DFT results

Crystal; Space group; System; experimental value; Functional; Result
orthorhombic germanium diselenide (GeSe₂); Fdd2, no. 43; -; GeSe2 (layered, α-GeS2 type, P21/c): density 4.39 g/cm³; GGA-PBEsol; "unit-cell parameter a 12.40 Å; cell length b 23.55 Å; cell length c 7.081 Å; ρ_calc 4.445 g/cm3; average nearest-neighbor distance 2.374 Å; minimum distance between any two atoms 2.368 Å"
cubic indium nitride; -; (110)-oriented surface, 8.9 Å thick film; InN (P63mc): electron affinity 5.8 eV; GGA-PBE; EA 4.75 eV
Mg2Ge2AsP3; C2; -; -; SevenNet-0 (machine-learned potential); bulk elastic modulus 59 GPa
monoclinic Na₃In₂CoO₆; C2/m, no. 12; (010)-oriented surface, 14.1 Å thick film; -; r2SCAN meta-GGA; computed smallest direct gap 1.293 eV